{"compound": "ordered Ta₀.₅Nb₀.₅N", "space_group": "P-6m2, no. 187", "method": "PBE", "remark": "doubtful: it includes the strain energy of another functional's geometry", "formation energy from the elements [eV/atom]": -1.35}
{"compound": "Sn₄In₃AlSr₄", "space_group": "P3m1, no. 156", "method": "PET-MAD-S 1.6 (machine-learned potential)", "formation energy from the elements [eV/atom]": -0.60}
{"compound": "SbBr₃", "space_group": "C2/m, no. 12", "system": "nanosheet, 1-layer-thick film", "method": "PET-OMat-S+D3(BJ) (machine-learned potential)", "formation energy from the elements [eV/atom]": -0.84}
{"compound": "CrAlZnS₄", "space_group": "Imma, no. 74", "method": "PET-OMat-S (machine-learned potential)", "formation energy from the elements [eV/atom]": -0.90}
{"compound": "Li2AgP", "space_group": "P63/mmc", "method": "PBEsol", "formation energy from the elements [eV/atom]": -0.50}
{"compound": "ordered TiSi₀.₅Ge₁.₅", "space_group": "C2, no. 5", "method": "r2SCAN", "remark": "doubtful: it includes the strain energy of another functional's geometry", "formation energy from the elements [eV/atom]": -0.40}
{"compound": "Au₂SbAsO₈", "space_group": "C2, no. 5", "method": "PBE", "remark": "doubtful", "formation energy from the elements [eV/atom]": -0.70}
{"compound": "TaTiSi₄", "space_group": "P2₁/m, no. 11", "method": "LDA", "remark": "doubtful: it includes the strain energy of another functional's geometry", "formation energy from the elements [eV/atom]": -0.51}